1. HfTi2CuAu2Al3 in Amm2: r2SCAN meta-GGA mass per unit volume 9.037 g/cm3, average distance from each atom to its closest neighbor 2.585 angstrom, lattice parameter along the a axis 3.881 angstrom, lattice parameter b 11.59 angstrom, lattice parameter c 6.638 angstrom, average Cu-site bond length (9 nearest neighbors) 2.583 angstrom
2. PbGe2 in Imm2: r2SCAN meta-GGA mass per unit volume 6.815 g/cm3, average distance from each atom to its closest neighbor 2.562 angstrom, lattice parameter along the a axis 4.303 angstrom, lattice parameter b 12.96 angstrom, lattice parameter c 6.158 angstrom, average Pb-site bond length (4 nearest neighbors) 2.728 angstrom
3. K2CaGeO4 in I-4: r2SCAN meta-GGA mass per unit volume 3.038 g/cm3, average distance from each atom to its closest neighbor 2.070 angstrom, lattice parameter along the a axis 5.911 angstrom, lattice parameter c 7.976 angstrom, average Ca-site bond length (4 nearest neighbors) 2.211 angstrom
4. AlSbO4 in P3121: r2SCAN meta-GGA mass per unit volume 3.829 g/cm3, average distance from each atom to its closest neighbor 1.770 angstrom, lattice parameter along the a axis 5.206 angstrom, lattice parameter c 11.79 angstrom, average Sb-site bond length (4 nearest neighbors) 1.864 angstrom